First-principles data

At the RPA@PBEsol level, CrNi2Ga (P4/mmm, #123) (remark: doubtful: it includes the strain energy of another functional's geometry) shows a formation energy per atom of -0.16 eV atom⁻¹.